First-principles data

| Compound | System | Theory | Remark | ΔW_sep per solute atom (Rice-Wang), solute at the most stable site of either fracture surface, negative for embrittlement [eV] |
|---|---|---|---|---|
| P segregated at the Σ9 (221)[1-10] symmetric tilt grain boundary in fcc Ir | 1 solute atom per 0.89 nm² | RPBE | only its sign in r2SCAN was checked against measurements | -1.47 |